First-principles data

| formula | system | method | remark | Ca dopant segregation energy referenced to the mid-film position, negative for favorable segregation [eV per Ca] |
|---|---|---|---|---|
| a free-standing (100) film of 6 cation layers cut from polar orthorhombic (Pca21) HfO2 | polar axis c, 1×2 cell, bare, doped with 1 Ca for Hf and 1 O vacancy per 51 Å² cell, dopants in the outermost cation layer | r2SCAN on r2SCAN+rVV10 geometries | the same calculation in r2SCAN+rVV10 missed its lab check; the doped film is only metastable; the doped film is only metastable with the dopants in the middle; includes a rearrangement of a face with the dopants in the middle | -1.415 |